Computed values

DFT (PBEsol) run on BeZn3SeTe3 (Cm) finished: ΔH_f = -0.43 eV per atom
DFT (PBEsol) run on Mg2Rh3In (P4/mmm) finished: ΔH_f = -0.44 eV per atom
hybrid DFT (HSE06) run on Nb2CoIr5 (I4/mmm) finished: ΔH_f = -0.59 eV per atom
SOGGA run on HfTiN (P3m1) (remark: doubtful: it includes the strain energy of another functional's geometry) finished: ΔH_f = -1.37 eV per atom
GAM run on Sc5PBi2As2 (Imm2) (remark: doubtful: it includes the strain energy of another functional's geometry) finished: ΔH_f = -0.46 eV per atom
r2SCAN+rVV10 run on TiSnPtSe6 (P312) finished: ΔH_f = -0.66 eV per atom
revTPSS run on RhAsS (P2_13) (remark: doubtful: it includes the strain energy of another functional's geometry) finished: ΔH_f = -0.60 eV per atom
OFR2 run on Sc6Zn6Sn2Si (C2/m) finished: ΔH_f = -0.46 eV per atom
hybrid DFT (HSE06) run on Hg3Zn3Se2S2Te2 (Cm) finished: ΔH_f = -0.49 eV per atom
DFT (PBEsol) run on CdZn4SeTe4 (R3m) finished: ΔH_f = -0.42 eV per atom
DFT (r2SCAN) run on W2Mo2Co (Cm) finished: ΔH_f = 0.17 eV per atom
PET-OMat-S (machine-learned potential) run on CsAuSe2S (C2/c) finished: ΔH_f = -0.49 eV per atom